## Mg₃ReN₄ (space group Pmn2₁, #31)
r2SCAN meta-GGA results
B0: 127 GPa

## TbCrO₄ (space group I4₁/amd, #141)
r2SCAN+U results
B0: 141 GPa

## La₂Pt₃P (space group Fmmm, #69)
r2SCAN meta-GGA results
B0: 120 GPa

## PbAlIO₆ (space group P312, #149)
r2SCAN+rVV10 results
B0: 116 GPa

## NaScHfO₄ (space group Pmc2₁, #26)
r2SCAN meta-GGA results
B0: 127 GPa

## La₂HgC₂ (space group I4/mmm, #139)
DFT (PBEsol) results
B0: 85 GPa

## Ag₂TeSe₂ (space group C2/m, #12)
r2SCAN+rVV10 results
B0: 61 GPa

## Ag₂TiTeO₆ (space group R3, #146)
r2SCAN+rVV10 results
B0: 117 GPa

## Mg₈ZnN₆ (space group P6₃/mcm, #193)
r2SCAN meta-GGA results
B0: 121 GPa

## Mg₄FeRh₅ (space group P4/mmm, #123)
r2SCAN meta-GGA results
B0: 141 GPa

## La₂Fe₂S₅ (space group Cmc2₁, #36)
r2SCAN meta-GGA results
B0: 78 GPa

## Mg₂Zr₅O₁₂ (space group P1̄, #2)
r2SCAN+rVV10 results
B0: 184 GPa

## D022 VNi₃ (space group I4/mmm, #139)
r2SCAN meta-GGA results
B0: 241 GPa

## Al₈GeO₁₄ (space group Pmc2₁, #26)
r2SCAN meta-GGA results
B0: 137 GPa

## Li3Mn2Cl8 (space group P2/c)
r2SCAN+U+rVV10 results
B0: 22 GPa

## ordered Hg₀.₄Cd₀.₄Zn₀.₂Te (space group I4̄m2, #119)
r2SCAN+rVV10 results
B0: 45 GPa